Computed values

crystal & case & method & remark & result \\
\hline
N(CH$_{3}$)$_{2}$ adsorbed on the Al-terminated Al$_{3}$Ti(110) surface & - & optB88-vdW//rev-vdW-DF2 & the same calculation in rev-vdW-DF2 missed its lab check & energy of formation from CH$_{4}$(g), NH$_{3}$(g) and H$_{2}$(g) 0.66 eV \\
BH$_{2}$ on F-precovered Mo(110) (10.7 F/nm²) & lateral cell area: 1.12 nm² & RPBE//rev-vdW-DF2 & the same calculation in rev-vdW-DF2 missed its lab check on clean surfaces; the layer rearranges into a higher form than its reference, and a lower one may exist; the layer has a lower arrangement that the search missed & E$_{f}$ (vs. BH$_{3}$(g), H$_{2}$(g)) -1.90 eV; change in E$_{ads}$ with respect to the pristine surface (positive = less strongly bound) 0.16 eV \\
COOH adsorbed on ethylbenzene-precovered Ru(0001) (1.3 PhEt/nm²) & 1.59 nm² cell, PhEt: ethylbenzene & r2SCAN+rVV10//rev-vdW-DF2 & the same calculation in rev-vdW-DF2 missed its lab check on clean surfaces & energy of formation from H$_{2}$O(g), CH$_{4}$(g) and H$_{2}$(g) 0.81 eV \\
Hf(N(CH3)2)3(NH2) adsorbed on Hf/N-terminated HfN(100) & - & RPBE//rev-vdW-DF2 & the same calculation in rev-vdW-DF2 missed its lab check & reaction energy to form it from solid hafnium and gaseous CH$_{4}$, NH$_{3}$ and H$_{2}$ 3.87 eV \\